Computed values

wurtzite GaN, Au atom occupying a Ga lattice site, q = -1, S = 1/2, approximately C_3v symmetry by DD-PBE0 on HSE06 geometries -> net spin on all the Au atoms 0.41 electrons, net spin on all the Ga atoms 0.02 electrons, net spin on all the N atoms 0.57 electrons